Task: estimate the DFT-r2SCAN result for a periodically ordered alloy containing 1 Zr_Cu per 16 Cu lattice sites in Cu (space group Fm3̄m, cubic) (neutral Cu15Zr cell of symmetry Fmmm) (remark: good to about 1 Å³).
Answer: misfit volume per Zr solute atom with respect to the pure host 11.7 Å^3